DFT-PBEsol predicts that the (100) surface plane of Y₂MnAsO₈ (space group I4̄m2) (film thickness 3.5 Å) has a largest spin moment on one atom of 1.436 μB. mTASK gives the (100) surface of TmVO4 (space group I41/amd) (7.1 Å film) a largest spin moment on one atom of 1.880 μB. N12 gives the (110) surface plane of M-type GdTaO₄ (space group C2/c) (film thickness 9.6 Å) a largest spin moment on one atom of 6.751 μB. DFT-r2SCAN predicts that the (311) surface plane of Co₃Si (space group Pm3̄m) (film thickness 10.4 Å) has a largest spin moment on one atom of 1.831 μB.